DFT results

We ran r2SCAN+rVV10 on an isolated sheet of ordered W₀.₅Mo₀.₅O₃ (space group Pmn2₁) (2 layers thick) and found that its cleaving energy is 0.42 J m⁻².
We ran PET-OMat-S+D3(BJ) (machine-learned potential) on an isolated sheet of diantimony tritelluride (Sb₂Te₃) (space group Pnma) (1 monolayer) and found that its cleaving energy is 0.43 J m⁻².
We ran PBE+D3 on a sheet of BiTeCl (space group P63mc) (1 layer) and found that its cleaving energy is 0.27 J m⁻².
We ran PET-MAD-S 1.6+D3(BJ) (machine-learned potential) on an isolated sheet of BiSb₃Te₆ (space group Pm) (2 layers thick) and found that its cleaving energy is 0.36 J m⁻².
When an isolated sheet of 4H(b)-tantalum(IV) selenide (4 layers thick) is calculated with rev-vdW-DF2 (remark: doubtful: differences from other cells or methods may come from unequal k-meshes, smearings or other settings), the cleaving energy is 0.40 J m⁻².
We ran PET-OMat-S+D3(BJ) (machine-learned potential) on an isolated sheet of bismuth tellurium iodide (BiTeI) (space group P3m1) (1 monolayer) and found that its cleaving energy is 0.28 J m⁻².
When an isolated sheet of β-gallium monotelluride (1 monolayer) is calculated with PBE+D3(BJ), the cleaving energy is 0.31 J m⁻².
When a sheet of GaSBr (space group Pmmn) (1 layer) is calculated with LDA, the cleaving energy is 0.27 J m⁻².